{"formula": "ilmenite-type MnNiO₃", "case": "temperature: 300", "xc": "Boltzmann equation in r²SCAN+U", "remark": "without scattering by spins", "κl,avg at room temperature from r²SCAN+U [W m⁻¹ K⁻¹]": 25.09, "κ_lat along the lowest-conductivity axis (T = 300 K, BTE, r²SCAN+U) [W m⁻¹ K⁻¹]": 23.18, "κL,max/κL,min at room temperature from the r²SCAN+U phonon BTE": 1.12}
{"formula": "MoLaO₃", "sg": "#62", "case": "temperature: 300", "xc": "Boltzmann equation in r²SCAN+U", "remark": "without scattering by spins", "κl,avg at room temperature from r²SCAN+U [W m⁻¹ K⁻¹]": 5.25, "κ_lat along the lowest-conductivity axis (T = 300 K, BTE, r²SCAN+U) [W m⁻¹ K⁻¹]": 5.04, "κL,max/κL,min at room temperature from the r²SCAN+U phonon BTE": 1.07}
{"formula": "Mn₂Ge₃O₈", "sg": "#212", "case": "temperature: 300", "xc": "Boltzmann equation in r²SCAN+U", "remark": "without scattering by spins", "κl,avg at room temperature from r²SCAN+U [W m⁻¹ K⁻¹]": 7.34, "κ_lat along the lowest-conductivity axis (T = 300 K, BTE, r²SCAN+U) [W m⁻¹ K⁻¹]": 7.34, "κL,max/κL,min at room temperature from the r²SCAN+U phonon BTE": 1.00}
{"formula": "CuNaO₂", "sg": "#12", "case": "temperature: 300", "xc": "Boltzmann equation in r²SCAN+U", "κl,avg at room temperature from r²SCAN+U [W m⁻¹ K⁻¹]": 18.92, "κ_lat along the lowest-conductivity axis (T = 300 K, BTE, r²SCAN+U) [W m⁻¹ K⁻¹]": 5.62, "κL,max/κL,min at room temperature from the r²SCAN+U phonon BTE": 7.32, "average phonon linewidth-to-frequency ratio at room temperature from the Boltzmann transport equation with r2SCAN+U [%]": 1.84, "off-diagonal share of the phonon thermal conductivity at room temperature in an r2SCAN+U BTE calculation [%]": 1.18}